We ran r2SCAN on a neutral vacant Sn site (site 5 of 6) in Sn$_6$GeSi$_5$ in No. 156 (periodic cell with 36 atoms) and found that its average outward displacement of the defect's nearest neighbors is -0.354 Å and its largest atomic shift in the host crystal is 0.413 Å.
When a neutral vacant Ga site (site 6 of 6) in Ga$_6$As$_5$Sb in No. 6 (periodic cell with 48 atoms) is calculated with r2SCAN, the average outward displacement of the defect's nearest neighbors is -0.261 Å and the largest atomic shift in the host crystal is 0.555 Å.
When a neutral vacant Ba site (site 1 of 3) in Ba$_3$Ca in No. 12 (periodic cell with 32 atoms) is calculated with PBEsol, the average outward displacement of the defect's nearest neighbors is -0.072 Å and the largest atomic shift in the host crystal is 0.251 Å.
We ran r2SCAN on a neutral Rh vacancy in ScRhCu2 in P4/mmm (32-atom cell) and found that its average outward displacement of the defect's nearest neighbors is 0.016 Å and its largest atomic shift in the host crystal is 0.064 Å.
We ran r2SCAN on a neutral vacant Mo site in MoNiAu$_2$ in No. 99 (periodic cell with 32 atoms) and found that its average outward displacement of the defect's nearest neighbors is -0.055 Å and its largest atomic shift in the host crystal is 0.127 Å.
When a neutral Ga vacancy (5-fold site) in Y2Pt4InGa3 in P-4m2 (30-atom cell) is calculated with r2SCAN, the average outward displacement of the defect's nearest neighbors is -0.438 Å and the largest atomic shift in the host crystal is 1.611 Å.
We ran r2SCAN on a neutral N vacancy (site 1 of 2) in Ti8CN4 in R-3m (26-atom cell) and found that its average outward displacement of the defect's nearest neighbors is 0.036 Å and its largest atomic shift in the host crystal is 0.044 Å.
When neutral antisite Ga on the P sublattice in In$_2$Ga$_2$PAs$_3$ in No. 156 (periodic cell with 32 atoms) is calculated with r2SCAN, the average outward displacement of the defect's nearest neighbors is 0.034 Å and the largest atomic shift in the host crystal is 0.058 Å.